Computed values

UCoSb2 (P4/nmm) was studied in MS0 (remark: not the ground state), where its volume equals 20.5 Å³ per atom.